DFT results

compound, space group, method, remark, mixing enthalpy with respect to P63/mmc ScZn2 and P63/mmc AgZn2 [meV atom⁻¹]
Sc3AgZn8, "P3m1, trigonal", vdW-DF2, doubtful, -36.11
ScAgZn4, "P6_3mc, hexagonal", LDA, doubtful: it includes the strain energy of another functional's geometry, -19.78
ScAg3Zn8, "P3m1, trigonal", LDA, doubtful: it includes the strain energy of another functional's geometry, -16.82